Relaxed structures from a DFT study of an ordered monolayer of the thiol C12H23F3S (R-SH → RS* + ½ H2, R = 12,12,12-trifluorododecyl) on bare Rh(111)

They can include metastable forms, forms that only their symmetry keeps from distorting, and reference structures, such as a clean host or a free molecule. Many lattices were held, and may come from another functional. Learned potentials proposed many of the starting structures, and made any amorphous part.

A slab (24 C, 6 F, 44 H, 28 Rh and 2 S atoms), relaxed in rev-vdW-DF2 with the first 14 atoms held:
104
Lattice="-6.6964 -6.9591 0 4.0178 -2.3197 0 0 0 42" pbc="T T F"
Rh -2.678 -7.732 1
Rh -4.018 -5.413 1
Rh -1.339 -5.413 1
Rh -2.679 -3.093 1
Rh 0 -3.093 1
Rh 2.679 -3.093 1
Rh 1.339 -0.773 1
Rh -5.357 -6.186 3.187
Rh -2.678 -6.186 3.187
Rh 0 -6.186 3.187
Rh -1.339 -3.866 3.187
Rh 1.339 -3.866 3.187
Rh 0 -1.546 3.187
Rh 2.679 -1.546 3.187
Rh 0.005 -4.641 5.345
Rh -1.337 -2.323 5.347
Rh -4.021 -6.956 5.389
Rh -1.341 -6.962 5.357
Rh -2.675 -4.653 5.374
Rh 1.358 -2.315 5.376
Rh 4.017 -2.319 5.352
Rh -2.72 -7.709 7.513
Rh -2.651 -3.091 7.515
Rh 0.005 -3.125 7.496
Rh -5.354 -7.726 7.615
Rh -4.044 -5.418 7.638
Rh -1.337 -5.403 7.594
Rh 2.672 -3.121 7.611
S -0.403 -6.363 9.459
S -0.008 -0.782 9.47
H 0.385 -3.206 9.777
H -2.626 -7.25 9.967
C 0.201 -2.341 10.451
C -1.81 -6.823 10.583
H -1.84 -2.949 10.786
H -2.172 -5.859 10.984
H 1.141 -2.17 11.01
H -5.005 -6.386 11.223
C -0.971 -2.609 11.383
C -1.382 -7.78 11.681
H -0.268 -4.585 11.938
H -1.278 -1.672 11.887
H -3.402 -8.479 11.983
H -4.575 -5.018 12.271
C -0.605 -3.658 12.44
C -2.558 -8.115 12.603
H -2.606 -4.38 12.828
H 0.267 -3.294 13.021
H -2.916 -7.191 13.097
H 0.802 -0.812 13.166
C -1.749 -3.976 13.402
C -6.237 -6.842 13.662
H -2.113 -3.038 13.866
H -0.977 -5.898 14.034
H 2.448 -2.88 13.99
H -5.377 -6.489 14.266
C -1.355 -4.967 14.498
C 3.305 -2.515 14.591
H -3.351 -5.71 14.884
H -3.737 -8.538 15.07
H -0.504 -4.553 15.075
H -0.034 -2.162 15.197
C -2.494 -5.309 15.46
C -0.377 -1.222 15.671
H -2.862 -4.382 15.942
H -1.724 -7.245 16.046
H 1.62 -4.235 16.02
H 0.483 -0.855 16.266
C -2.09 -6.32 16.534
C 2.471 -3.838 16.609
H -4.083 -7.066 16.941
H -1.229 -5.92 17.106
H 2.111 -2.89 17.055
H -0.83 -3.448 17.284
C -3.216 -6.671 17.507
C -1.197 -2.501 17.725
H -3.575 -5.748 18.003
H -2.448 -8.615 18.079
H 0.822 -5.567 18.092
H -0.349 -2.096 18.312
C -2.796 -7.686 18.571
C -2.366 -2.79 18.667
H 1.924 -1.489 19.025
H -1.925 -7.288 19.127
H 1.258 -4.158 19.067
H -1.621 -4.675 19.427
C -3.91 -8.013 19.565
C -1.976 -3.707 19.826
H -4.265 -7.081 20.035
H -0.48 -0.679 20.231
H -3.993 -4.408 20.299
H -1.129 -3.262 20.375
C 3.253 -2.021 20.655
C -3.129 -3.942 20.802
F 1.033 -2.774 21.135
H -2.564 -8.582 21.187
H 0.543 -5.313 21.242
F -2.335 -6.086 21.496
C 2.202 -2.281 21.702
C -2.747 -4.843 21.948
F 1.845 -1.149 22.374
F 2.598 -3.2 22.62
F -1.711 -4.343 22.682
F -3.784 -5.065 22.798

A slab (24 C, 6 F, 44 H, 28 Rh and 2 S atoms), relaxed in rev-vdW-DF2 with the first 14 atoms held:
104
Lattice="-6.6964 -6.9591 0 4.0178 -2.3197 0 0 0 42" pbc="T T F"
Rh -2.678 -7.732 1
Rh -4.018 -5.413 1
Rh -1.339 -5.413 1
Rh -2.679 -3.093 1
Rh 0 -3.093 1
Rh 2.679 -3.093 1
Rh 1.339 -0.773 1
Rh -5.357 -6.186 3.187
Rh -2.678 -6.186 3.187
Rh 0 -6.186 3.187
Rh -1.339 -3.866 3.187
Rh 1.339 -3.866 3.187
Rh 0 -1.546 3.187
Rh 2.679 -1.546 3.187
Rh 0.005 -4.641 5.345
Rh -1.337 -2.324 5.346
Rh -4.021 -6.957 5.389
Rh -1.341 -6.961 5.358
Rh -2.675 -4.653 5.375
Rh 1.357 -2.315 5.376
Rh 4.018 -2.319 5.353
Rh -2.72 -7.709 7.513
Rh -2.651 -3.092 7.515
Rh 0.003 -3.125 7.496
Rh -5.355 -7.726 7.614
Rh -4.043 -5.419 7.639
Rh -1.337 -5.404 7.596
Rh 2.671 -3.122 7.609
S -0.405 -6.365 9.461
S -0.011 -0.784 9.469
H 0.37 -3.211 9.767
H -2.622 -7.271 9.964
C 0.193 -2.347 10.445
C -1.811 -6.839 10.582
H -1.851 -2.942 10.785
H -2.181 -5.88 10.987
H 1.137 -2.184 11
H -5 -6.402 11.213
C -0.977 -2.612 11.38
C -1.377 -7.798 11.676
H -0.286 -4.595 11.92
H -1.275 -1.675 11.889
H -3.396 -8.497 11.985
H -4.567 -5.037 12.264
C -0.612 -3.667 12.429
C -2.548 -8.138 12.602
H -2.618 -4.368 12.83
H 0.268 -3.314 13.004
H -2.903 -7.215 13.102
H 0.798 -0.843 13.152
C -1.751 -3.98 13.399
C -6.224 -6.87 13.655
H -2.099 -3.041 13.873
H -1 -5.918 14.008
H 2.455 -2.881 14.003
H -5.353 -6.53 14.249
C -1.358 -4.984 14.483
C 3.325 -2.535 14.595
H -3.358 -5.701 14.893
H -3.698 -8.556 15.087
H -0.492 -4.587 15.05
H -0.035 -2.195 15.178
C -2.488 -5.314 15.458
C -0.36 -1.254 15.664
H -2.837 -4.385 15.949
H -1.735 -7.262 16.026
H 1.632 -4.244 16.03
H 0.512 -0.904 16.252
C -2.082 -6.334 16.522
C 2.495 -3.863 16.612
H -4.078 -7.053 16.956
H -1.206 -5.948 17.081
H 2.153 -2.915 17.071
H -0.816 -3.486 17.261
C -3.197 -6.673 17.511
C -1.168 -2.539 17.714
H -3.535 -5.748 18.017
H -2.451 -8.632 18.061
H 0.85 -5.59 18.116
H -0.306 -2.147 18.291
C -2.777 -7.7 18.563
C -2.32 -2.827 18.676
H 1.938 -1.475 19.037
H -1.892 -7.32 19.109
H 1.322 -4.196 19.095
H -1.589 -4.732 19.403
C -3.884 -8.015 19.569
C -1.908 -3.757 19.817
H -4.22 -7.079 20.047
H -0.475 -0.694 20.22
H -1.031 -3.332 20.332
H -3.914 -4.428 20.383
C 3.274 -2.035 20.651
C -3.022 -3.969 20.842
F 1.048 -2.762 21.142
H -2.535 -8.609 21.179
H 0.682 -5.332 21.287
F -2.239 -6.122 21.524
C 2.225 -2.285 21.703
C -2.599 -4.864 21.979
F 1.886 -1.152 22.382
F -1.512 -4.378 22.646
F 2.615 -3.213 22.614
F -3.589 -5.053 22.889

A slab (24 C, 6 F, 44 H, 28 Rh and 2 S atoms), relaxed in rev-vdW-DF2 with the first 14 atoms held:
104
Lattice="-6.6964 -6.9591 0 4.0178 -2.3197 0 0 0 42" pbc="T T F"
Rh -2.678 -7.732 1
Rh -4.018 -5.413 1
Rh -1.339 -5.413 1
Rh -2.679 -3.093 1
Rh 0 -3.093 1
Rh 2.679 -3.093 1
Rh 1.339 -0.773 1
Rh -5.357 -6.186 3.187
Rh -2.678 -6.186 3.187
Rh 0 -6.186 3.187
Rh -1.339 -3.866 3.187
Rh 1.339 -3.866 3.187
Rh 0 -1.546 3.187
Rh 2.679 -1.546 3.187
Rh -1.342 -6.969 5.337
Rh -4.03 -6.969 5.39
Rh -2.676 -4.652 5.359
Rh -0.001 -4.64 5.355
Rh -1.339 -2.316 5.35
Rh 1.349 -2.326 5.368
Rh 0.001 -0.004 5.381
Rh -4.004 -5.41 7.524
Rh -2.674 -3.088 7.513
Rh 0.003 -3.139 7.507
Rh -2.697 -7.713 7.594
Rh -1.322 -5.379 7.594
Rh 2.668 -3.112 7.62
Rh 1.335 -0.795 7.617
S -1.568 -6.773 9.353
S -0.011 -0.845 9.481
H -0.058 -3.311 9.868
H -3.174 -5.309 10.478
C -0.073 -2.395 10.495
C -2.51 -6.116 10.825
H -4.108 -7.551 10.9
H -2.181 -2.704 10.854
H 0.871 -2.37 11.067
C -1.291 -2.36 11.416
C -3.243 -7.25 11.519
H -1.718 -5.693 11.467
H -2.576 -8.133 11.56
H 2.522 -3.633 11.713
H -0.751 -4.211 12.416
C -1.084 -3.191 12.684
C -3.682 -6.914 12.946
H -4.454 -6.119 12.94
H -3.14 -3.779 13.037
H 1.59 -1.572 13.161
H -0.248 -2.751 13.262
H -2.819 -6.505 13.507
C -2.318 -3.273 13.583
H 3.254 -1.999 13.584
C -4.202 -8.153 13.675
H 1.339 -4.571 13.803
H -1.627 -5.009 14.672
C -2.043 -4.008 14.895
C -4.506 -7.936 15.155
H -5.331 -7.203 15.267
H -4.061 -4.706 15.26
H -1.247 -3.47 15.449
H 0.944 -2.733 15.405
H -3.623 -7.48 15.645
C -3.262 -4.162 15.803
H 2.658 -3.001 15.75
C 1.831 -2.273 15.882
H 0.342 -5.483 16.037
H -2.487 -5.88 16.862
C -2.94 -4.899 17.104
C 1.566 -2.078 17.372
H -4.931 -5.669 17.464
H 0.731 -1.36 17.507
H -2.161 -4.336 17.657
H 0.337 -3.837 17.679
H 2.452 -1.604 17.839
C -4.146 -5.114 18.018
H 2.066 -4.101 17.961
C 1.243 -3.373 18.116
H -0.573 -6.455 18.277
H -3.311 -6.829 19.034
C -3.797 -5.871 19.299
H -5.759 -6.73 19.619
C 1.033 -3.146 19.611
H 0.218 -2.412 19.758
H -3.046 -5.297 19.876
H -0.201 -4.884 19.991
H 1.943 -2.68 20.032
C -5.01 -6.148 20.189
H -2.485 -2.833 20.25
C 0.717 -4.419 20.393
H -1.469 -7.515 20.47
H -4.173 -7.891 21.188
C -4.615 -6.918 21.451
F -0.143 -0.824 21.718
C 0.533 -4.137 21.886
H -3.86 -6.366 22.034
H -0.286 -3.42 22.055
F -0.938 -5.989 22.218
H 1.445 -3.703 22.326
C -5.763 -7.202 22.383
F -2.818 -3.999 22.591
C 0.202 -5.372 22.677
F -2.243 -8.404 22.981
F 1.277 -1.111 23.375
F 0.013 -5.114 23.995

A slab (12 C, 3 F, 22 H, 16 Rh and 1 S atoms), relaxed in rev-vdW-DF2 with the first 8 atoms held:
54
Lattice="2.6785 4.6394 0 -5.3571 0 0 0 0 42" pbc="T T F"
Rh -2.679 1.546 1
Rh 0 1.546 1
Rh -1.339 3.866 1
Rh 1.339 3.866 1
Rh -4.018 0.773 3.187
Rh -1.339 0.773 3.187
Rh -2.679 3.093 3.187
Rh 0 3.093 3.187
Rh -2.678 0.003 5.357
Rh -1.341 2.316 5.359
Rh 1.337 2.322 5.364
Rh -2.676 4.638 5.393
Rh -2.659 1.535 7.529
Rh -1.355 3.874 7.5
Rh -0.005 1.538 7.637
Rh 1.342 3.877 7.631
S 0.818 2.628 9.473
H -1.385 3.61 9.949
H -2.454 0.782 10.472
C -0.479 3.393 10.553
C -2.635 0.006 11.24
H -0.738 2.602 11.281
H 1.021 4.435 11.714
H -4.611 0.67 11.816
H -3.085 2.607 12.179
C -3.621 0.518 12.293
C -3.173 1.822 12.954
H -1.09 4.381 13.068
H -2.156 1.69 13.374
H 0.216 2.397 13.649
H 1.697 4.403 13.944
C 1.239 2.289 14.062
C 1.659 3.607 14.712
H -4.189 1.503 14.839
H -2.663 3.513 15.097
H -0.304 4.105 15.481
H -1.586 1.535 15.715
C 0.739 4.041 15.853
C -1.543 0.738 16.482
H 0.731 3.256 16.635
H -0.486 0.689 16.808
H -3.475 1.164 17.373
H -2.194 3.278 17.618
C -2.412 1.118 17.68
C -2.003 2.446 18.319
H -2.351 0.317 18.439
H -0.916 2.436 18.51
F 0.163 0.438 19.54
H 1.528 2.764 19.488
C -2.739 2.695 19.638
H -2.561 1.868 20.346
C -2.308 3.959 20.328
F -0.97 3.961 20.636
F 2.374 4.179 21.488

A slab (12 C, 3 F, 22 H, 16 Rh and 1 S atoms), relaxed in rev-vdW-DF2 with the first 8 atoms held:
54
Lattice="-2.6785 -4.6394 0 4.0178 -2.3197 0 0 0 42" pbc="T T F"
Rh 1.339 -5.413 1
Rh 0 -3.093 1
Rh 2.679 -3.093 1
Rh 1.339 -0.773 1
Rh -1.339 -3.866 3.187
Rh 1.339 -3.866 3.187
Rh 0 -1.547 3.187
Rh 2.679 -1.547 3.187
Rh -2.675 -4.64 5.385
Rh 0.005 -4.644 5.359
Rh -1.337 -2.321 5.351
Rh 1.344 -2.321 5.358
Rh 0.011 -3.099 7.507
Rh 1.346 -0.777 7.516
Rh 1.331 -5.431 7.618
Rh 2.69 -3.074 7.61
S 2.322 -4.421 9.414
H 1.333 -1.657 10.289
H 0.161 -3.849 10.396
C 1.202 -3.76 10.742
C 1.552 -2.333 11.14
H 2.639 -2.25 11.33
H 1.357 -4.46 11.584
H -1.799 -4.405 12.024
H -0.317 -1.983 12.174
C 0.767 -1.899 12.381
C -1.59 -5.119 12.846
H -0.505 -5.034 13.05
H 0.969 -2.606 13.211
H 1.781 -4.892 13.832
H 3.238 -2.465 13.888
C -2.373 -4.72 14.097
C 1.977 -5.643 14.623
H -0.956 -3.257 14.834
H 0.498 -0.823 14.897
H 0.105 -5.337 15.666
H 1.314 -3.121 15.652
C 1.19 -5.274 15.88
C 1.519 -3.886 16.429
H 2.606 -3.819 16.632
H 1.385 -6.03 16.667
H -0.345 -3.604 17.493
H 0.83 -1.389 17.547
C 0.741 -3.552 17.7
C 1.087 -2.179 18.277
H 2.176 -2.107 18.441
H 0.936 -4.328 18.462
F -2.215 -4.176 19.379
H -0.738 -1.924 19.455
C 0.356 -1.918 19.597
C 0.715 -0.6 20.228
H 0.587 -2.701 20.338
F -0.636 -5.153 20.552
F 0.009 -0.361 21.368

A slab (12 C, 3 F, 22 H, 16 Rh and 1 S atoms), relaxed in rev-vdW-DF2 with the first 8 atoms held:
54
Lattice="2.6785 4.6394 0 -5.3571 0 0 0 0 42" pbc="T T F"
Rh -2.679 1.546 1
Rh 0 1.546 1
Rh -1.339 3.866 1
Rh 1.339 3.866 1
Rh -4.018 0.773 3.187
Rh -1.339 0.773 3.187
Rh -2.679 3.093 3.187
Rh 0 3.093 3.187
Rh -2.684 0 5.354
Rh -0.006 0.003 5.368
Rh -1.341 2.323 5.353
Rh 1.339 2.321 5.397
Rh -2.692 1.554 7.51
Rh -1.317 3.852 7.516
Rh 0.015 1.546 7.628
Rh 1.347 3.853 7.636
S -0.85 0.501 9.476
H -1.562 3.73 9.915
H -3.471 1.378 10.454
C -2.202 4.397 10.532
C -4.055 0.835 11.221
H -2.744 3.766 11.261
H 0.633 1.579 11.694
H 0.181 4.089 11.8
H -1.575 1.734 12.168
C -3.123 0.233 12.275
C -2.217 1.269 12.94
H -1.048 4.358 13.049
H -2.838 2.087 13.357
H 1.93 4.481 13.644
H 0.264 2.121 13.938
C -1.349 0.68 14.052
C -0.413 1.697 14.704
H -2.001 0.232 14.828
H -1.008 2.551 15.084
H -4.369 0.24 15.484
H -3.267 2.48 15.718
C 0.414 1.114 15.85
C -3.983 2.122 16.482
H -0.269 0.721 16.629
H 0.805 3.015 16.807
H -2.653 0.659 17.377
H -1.468 2.829 17.633
C -3.227 1.556 17.683
C -2.285 2.572 18.331
H -3.955 1.206 18.437
H -2.84 3.505 18.526
H -1.099 1.144 19.495
C -1.704 2.053 19.648
F 0.256 3.424 19.56
C -0.823 3.055 20.342
H -2.51 1.791 20.354
F -1.486 4.22 20.64
F -0.308 2.579 21.508

A slab (12 C, 3 F, 22 H, 20 Rh and 1 S atoms), relaxed in rev-vdW-DF2 with the first 10 atoms held:
58
Lattice="-5.3571 -4.6394 0 4.0178 -2.3197 0 0 0 42" pbc="T T F"
Rh -1.339 -5.413 1
Rh -2.679 -3.093 1
Rh 0 -3.093 1
Rh 2.679 -3.093 1
Rh 1.339 -0.773 1
Rh -4.018 -3.866 3.187
Rh -1.339 -3.866 3.187
Rh 1.339 -3.866 3.187
Rh 0 -1.547 3.187
Rh 2.679 -1.547 3.187
Rh 1.336 -2.315 5.349
Rh -1.332 -6.946 5.37
Rh -2.67 -4.633 5.356
Rh 0.005 -4.646 5.376
Rh -1.34 -2.319 5.356
Rh 0.037 -3.081 7.506
Rh 2.682 -3.084 7.523
Rh 1.309 -0.783 7.524
Rh -1.349 -5.425 7.63
Rh -2.673 -3.089 7.606
S -2.087 -4.267 9.483
H 0.179 -3.307 9.67
H -1.486 -1.446 10.152
C -0.688 -3.433 10.367
H 0.865 -1.178 10.854
C -1.088 -2.093 10.963
H -0.36 -4.155 11.136
H -2.096 -6.365 11.604
C 0.101 -1.394 11.627
H -1.907 -2.235 11.692
H -3.706 -3.797 12.238
C 3.727 -2.416 12.334
H 0.577 -2.08 12.355
C -4.462 -4.048 13.01
H -1.366 -4.403 13.138
H 2.949 -2.634 13.092
H 1.099 -4.133 13.627
H -3.964 -4.765 13.693
C -0.822 -5.11 13.795
C 0.382 -4.412 14.425
H -1.541 -5.386 14.592
H -0.443 -2.411 14.584
H -3.1 -2.81 15.073
C 0.03 -3.167 15.241
H 2.01 -2.296 15.172
C 1.249 -2.559 15.934
H -0.725 -3.427 16.006
H 0.472 -0.544 16.124
H 1.714 -3.325 16.582
H -2.414 -5.136 16.687
C 0.925 -1.318 16.769
C -3.176 -5.397 17.44
F 0.075 -5.449 17.49
H 0.176 -1.577 17.539
H -2.723 -6.139 18.117
C -3.419 -4.154 18.254
F -2.268 -3.664 18.804
F -4.301 -4.358 19.278

A slab (12 C, 3 F, 22 H, 20 Rh and 1 S atoms), relaxed in rev-vdW-DF2 with the first 10 atoms held:
58
Lattice="-5.3571 -4.6394 0 4.0178 -2.3197 0 0 0 42" pbc="T T F"
Rh -1.339 -5.413 1
Rh -2.679 -3.093 1
Rh 0 -3.093 1
Rh 2.679 -3.093 1
Rh 1.339 -0.773 1
Rh -4.018 -3.866 3.187
Rh -1.339 -3.866 3.187
Rh 1.339 -3.866 3.187
Rh 0 -1.547 3.187
Rh 2.679 -1.547 3.187
Rh -2.684 -4.64 5.347
Rh 0.001 -4.644 5.358
Rh -1.333 -2.326 5.378
Rh 1.336 -2.332 5.353
Rh -0.01 -0.011 5.366
Rh -4.029 -5.372 7.51
Rh -1.346 -5.404 7.525
Rh -2.67 -3.122 7.522
Rh -0.002 -3.092 7.624
Rh 2.676 -3.067 7.616
S 1.349 -3.212 9.487
H 0.992 -0.783 9.686
H -1.922 -5.844 10.204
C 1.325 -1.589 10.385
C -2.691 -5.869 11.005
H -3.026 -3.735 10.95
H 0.526 -1.691 11.141
H -0.63 -4.08 11.612
C -2.751 -4.505 11.698
H 2.976 -2.014 11.722
C -1.436 -4.113 12.372
H -1.742 -1.975 12.352
H -3.563 -4.51 12.453
H -1.142 -4.9 13.095
C -1.522 -2.768 13.095
H 0.622 -2.429 13.221
H -2.39 -2.779 13.785
H 3.496 -2.578 13.799
C -0.264 -2.405 13.885
C -0.36 -1.04 14.568
H -0.078 -3.185 14.65
H -3.593 -5.292 14.757
H 2.759 -3.338 15.212
H -0.832 -5.5 15.381
C 0.866 -0.676 15.405
C -0.624 -6.296 16.125
H 1.051 -1.469 16.155
H -2.53 -3.523 16.279
H -1.507 -6.339 16.787
C -3.41 -3.591 16.945
H 0.18 -3.771 16.955
C 0.409 -4.579 17.669
H -3.195 -4.386 17.68
F -1.281 -1.698 17.671
H -0.434 -4.634 18.377
C 1.61 -4.132 18.46
F 1.422 -2.908 19.034
F -2.084 -2.684 19.463

A slab (12 C, 3 F, 22 H, 20 Rh and 1 S atoms), relaxed in rev-vdW-DF2 with the first 10 atoms held:
58
Lattice="-5.3571 -4.6394 0 4.0178 -2.3197 0 0 0 42" pbc="T T F"
Rh -1.339 -5.413 1
Rh -2.679 -3.093 1
Rh 0 -3.093 1
Rh 2.679 -3.093 1
Rh 1.339 -0.773 1
Rh -4.018 -3.866 3.187
Rh -1.339 -3.866 3.187
Rh 1.339 -3.866 3.187
Rh 0 -1.547 3.187
Rh 2.679 -1.547 3.187
Rh 1.337 -2.327 5.347
Rh -2.683 -4.638 5.353
Rh 0.001 -4.637 5.362
Rh -1.332 -2.318 5.384
Rh -0.002 -0.009 5.37
Rh -4.029 -5.376 7.541
Rh -1.342 -5.411 7.525
Rh -2.677 -3.125 7.516
Rh -0.023 -3.107 7.622
Rh 2.683 -3.076 7.604
S 1.336 -2.732 9.422
H -3.661 -3.347 9.945
H -1.528 -2.218 10.549
C 1.527 -4.038 10.747
C 0.38 -5.028 10.855
H -0.588 -4.492 10.87
H 0.748 -0.65 11.352
H 1.624 -3.439 11.67
H -2.522 -4.103 12.08
C -3.501 -3.587 12.102
H -1.58 -6.439 12.238
C -4.613 -4.629 12.241
H -0.237 -2.552 12.831
H 0.534 -5.262 13.003
H 1.877 -1.325 13.513
C 0.887 -0.825 13.515
C -0.208 -1.876 13.709
H -1.194 -1.372 13.732
H -4.459 -4.789 14.394
H -1.191 -4.435 14.39
H 0.937 -3.225 14.961
C -0.035 -2.696 14.989
C -1.159 -3.708 15.226
H -2.132 -3.18 15.204
H 0.02 -2.011 15.855
H -2.132 -6.244 16.012
H -0.049 -4.976 16.589
C -1.026 -4.454 16.554
H -3.129 -4.957 16.706
C -2.15 -5.464 16.795
H -1.005 -3.72 17.38
F 2.253 -3.519 17.524
C -2.03 -6.116 18.175
H -1.057 -6.62 18.287
C 2.269 -2.51 18.457
F 1.002 -1.973 18.455
H -2.1 -5.358 18.974
F 2.434 -3.103 19.674
